DFT results

1. surface reaction SiCl$_4$* → SiCl$_3$* + Cl* on the silicon-terminated (111) face of C54-phase TiSi$_2$ at an initial C$_6$H$_6$ coverage of 1.7 per nm², 1.82 nm² cell: rev-vdW-DF2 (remark: this method missed its lab check on clean surfaces' barriers; the clean surface's cell may differ in width) energy of the transition state less that on the clean surface, both relative to the gas -0.20 eV
2. SiH$_2$Cl$_2$(ads) → SiHCl$_2$(ads) + H(ads) on Si-terminated CoSi$_2$(111), acac-precovered at 3.4 nm⁻², 1.49 nm² cell, acac: acetylacetonate: optB88-vdW//rev-vdW-DF2 (remark: the same calculation in rev-vdW-DF2 missed its lab check on clean surfaces' barriers; the layer has a lower arrangement that the search missed; the surface itself rearranges; counts from the reactant's rearranged layer; the top may be too high, as its layer is in a higher form than the reactant's; the clean surface's cell may differ in width; the clean surface's value is doubtful) energy of the transition state less that on the clean surface, both relative to the gas 0.32 eV